Calculated properties

Within r2SCAN, Rb2HgPtF6 (Fm-3m) is found to have a formation enthalpy of -2.04 eV/atom. Within r2SCAN, Zr6CoSb2 (P-62m) is found to have a formation enthalpy of -0.61 eV/atom. Within r2SCAN, SrLaSi₄ (I-4m2) is found to have a formation enthalpy of -0.57 eV/atom. Within r²SCAN+rVV10, Mg₃CdTe₄ (P-43m) is found to have a formation enthalpy of -0.90 eV/atom. In experiments on ThSi2 (I41/amd), the formation enthalpy is -42 kcal/mol, or -0.607 eV/atom (Cc (tetragonal, α), 298 K). Within r²SCAN+rVV10, α-ThSi₂ is found to have a formation enthalpy of -0.63 eV/atom. NaMnCrBr6 (F-43m) was studied in r²SCAN+U, where its formation enthalpy equals -1.06 eV/atom. Within PBE, NaCl-type ZrB is found to have a formation enthalpy of -0.39 eV/atom. Within r2SCAN, Cs₂NiI₆ (Fm-3m) is found to have a formation enthalpy of -0.87 eV/atom. Fe₂MnGa (Fm-3m) was studied in PBE, where its formation enthalpy equals -0.07 eV/atom. Within r²SCAN+rVV10, La₂MgSi₂ (P4/mbm) is found to have a formation enthalpy of -0.73 eV/atom. In the lab, AuZn (Pm-3m) shows a formation enthalpy of -46.1 kJ/mol (298 K). AuZn (P2₁3) was studied in PBE, where its formation enthalpy equals -0.22 eV/atom. Cd₂AsI₂ (P2₁/c) was studied in r²SCAN+rVV10, where its formation enthalpy equals -0.46 eV/atom.